DFT results

Crystal & Symmetry & Case & Functional & Result \\
\hline
MgRh4Ir & C2/m, #12 & 193Ir Mössbauer spectrum & r²SCAN & quadrupole splitting ΔEQ of Ir -0.62 mm/s; electric field gradient Vzz at Ir -3.86 ×10²¹ V/m²; (Vxx − Vyy)/Vzz at the Ir site 0.54 \\
Pd7AuAs2 & I4/mmm, #139 & 197Au Mössbauer spectrum & r²SCAN & quadrupole splitting ΔEQ of Au 0.21 mm/s; electric field gradient Vzz at Au 1.95 ×10²¹ V/m²; (Vxx − Vyy)/Vzz at the Au site 0.00 \\
ScIrGa3 & Pm-3m, #221 & 193Ir Mössbauer spectrum & r²SCAN & quadrupole splitting ΔEQ of Ir 0.93 mm/s; electric field gradient Vzz at Ir 6.05 ×10²¹ V/m²; (Vxx − Vyy)/Vzz at the Ir site 0.00 \\
Ti3Ir & Fm-3m, #225 & 193Ir Mössbauer spectrum & r²SCAN & quadrupole splitting ΔEQ of Ir -0.16 mm/s; electric field gradient Vzz at Ir -1.02 ×10²¹ V/m²; (Vxx − Vyy)/Vzz at the Ir site 0.00 \\
La8Ir2Pt3 & C2/m & 193Ir Mössbauer spectrum & r²SCAN & quadrupole splitting ΔEQ of Ir 0.90 mm/s; electric field gradient Vzz at Ir 5.13 ×10²¹ V/m²; (Vxx − Vyy)/Vzz at the Ir site 0.95 \\
Ba2AuIn & P4/mmm, #123 & 197Au Mössbauer spectrum & r²SCAN & quadrupole splitting ΔEQ of Au 0.83 mm/s; electric field gradient Vzz at Au 7.83 ×10²¹ V/m²; (Vxx − Vyy)/Vzz at the Au site 0.00 \\
SrIrIn4 & Cmcm, #63 & 193Ir Mössbauer spectrum & r²SCAN & quadrupole splitting ΔEQ of Ir 1.03 mm/s; electric field gradient Vzz at Ir 5.93 ×10²¹ V/m²; (Vxx − Vyy)/Vzz at the Ir site 0.92 \\
Cs3KAu2Sb2 & Pm & 197Au Mössbauer spectrum & r²SCAN+rVV10 & quadrupole splitting ΔEQ of Au -5.49 mm/s; electric field gradient Vzz at Au -51.6 ×10²¹ V/m²; (Vxx − Vyy)/Vzz at the Au site 0.13 \\